C12H4I4O2S4 in P-1, +1% biaxial strain in the (100) plane, other dimensions held / rVV10 / energy relative to the unstrained structure 0.375 meV atom⁻¹ / mean biaxial stress (tension positive) 0.330 GPa
RhPt5 in P4/mmm, #123, +4.5% biaxial strain in the (001) plane, other dimensions held / PET-OMat-S (machine-learned potential) / energy relative to the unstrained structure 86.53 meV atom⁻¹ / mean biaxial stress (tension positive) 17.92 GPa
Na5HF4 in C2/m, #12, -0.5% biaxial strain in the (010) plane / r²SCAN / energy relative to the unstrained structure 0.072 meV atom⁻¹ / mean biaxial stress (tension positive) -0.500 GPa
Ca2LaInS4 in P2/m, #10, +2.4% biaxial strain in the (001) plane / GGA-PBEsol / energy relative to the unstrained structure 5.721 meV atom⁻¹ / mean biaxial stress (tension positive) 1.555 GPa